{"formula": "La(SeO3)F", "sg": "P21/m", "xc": "r²SCAN", "mean on site force constant (La) [N/m]": 201, "mean on site force constant (Se) [N/m]": 559, "mean on site force constant (O) [N/m]": 216, "mean on site force constant (F) [N/m]": 64}
{"formula": "Sc3As2S", "sg": "Immm", "xc": "r²SCAN", "mean on site force constant (Sc) [N/m]": 112, "mean on site force constant (As) [N/m]": 158, "mean on site force constant (S) [N/m]": 111}
{"formula": "Rb3CeAc2S6", "sg": "C2/m", "xc": "r²SCAN+rVV10", "mean on site force constant (Rb) [N/m]": 34, "mean on site force constant (Ce) [N/m]": 122, "mean on site force constant (Ac) [N/m]": 129, "mean on site force constant (S) [N/m]": 75}
{"formula": "CoGa2TiO6", "sg": "R3", "xc": "r²SCAN+U", "mean on site force constant (Co) [N/m]": 190, "mean on site force constant (Ga) [N/m]": 255, "mean on site force constant (Ti) [N/m]": 360, "mean on site force constant (O) [N/m]": 219}
{"formula": "C4H11GaN2S2", "sg": "P21/c", "xc": "r²SCAN+rVV10", "mean on site force constant (N) [N/m]": 780, "mean on site force constant (H) [N/m]": 229, "mean on site force constant (Ga) [N/m]": 194, "mean on site force constant (C) [N/m]": 829, "mean on site force constant (S) [N/m]": 125}
{"formula": "Li6GeBr8", "sg": "Fm-3m", "xc": "r²SCAN", "mean on site force constant (Li) [N/m]": 16, "mean on site force constant (Ge) [N/m]": 76, "mean on site force constant (Br) [N/m]": 41}
{"formula": "alpha-Rh2As", "xc": "r²SCAN", "mean on site force constant (Rh) [N/m]": 193, "mean on site force constant (As) [N/m]": 212}
{"formula": "C5H5Cs", "sg": "Pnma", "xc": "r²SCAN+rVV10", "mean on site force constant (Cs) [N/m]": 41, "mean on site force constant (C) [N/m]": 737, "mean on site force constant (H) [N/m]": 221}
{"formula": "SiB3", "sg": "Imma", "xc": "r²SCAN", "mean on site force constant (Si) [N/m]": 239, "mean on site force constant (B) [N/m]": 345}
{"formula": "Sr2Cu3O4Cl2", "sg": "I4/mmm", "xc": "r²SCAN", "mean on site force constant (Sr) [N/m]": 90, "mean on site force constant (Cu) [N/m]": 239, "mean on site force constant (O) [N/m]": 171, "mean on site force constant (Cl) [N/m]": 40}
{"formula": "Ag3Hf2F14", "sg": "P-1", "xc": "r²SCAN", "mean on site force constant (Ag) [N/m]": 211, "mean on site force constant (Hf) [N/m]": 450, "mean on site force constant (F) [N/m]": 120}
{"formula": "AuAsS", "sg": "Pca21", "xc": "r²SCAN+rVV10", "mean on site force constant (Au) [N/m]": 175, "mean on site force constant (As) [N/m]": 175, "mean on site force constant (S) [N/m]": 152}